First-principles data

According to r2SCAN, ThUN2 (I4_1/amd) has a density of 12.77 g/cm^3, an energy above the lowest-energy combination of other phases of 42 meV per atom, an E_coh of 6.83 eV atom⁻¹ and a DOS at EF of 0.56 per eV per atom.